DFT results

When the point defect O_i^{×} in BaPd2P in I41/amd, no. 141 (supercell size: 32 atoms) is calculated with r2SCAN meta-GGA, the D(E) averaged from about 0.4 eV below to about 0.4 eV above EF is 0.320 states/eV per atom. When the point defect Vac_Ta^{×} in LaTa6Sn6 in P6/mmm, no. 191 (supercell size: 26 atoms) is calculated with HISS, the D(E) averaged from about 0.4 eV below to about 0.4 eV above EF is 0.327 states/eV per atom. When Ba2MgAu in R3m, no. 160 is calculated with rev-vdW-DF2, the D(E) averaged from about 0.4 eV below to about 0.4 eV above EF is 0.981 states/eV per atom. When Hf4Ta4Ga3Si in P2 is calculated with HISS, the D(E) averaged from about 0.4 eV below to about 0.4 eV above EF is 0.335 states/eV per atom.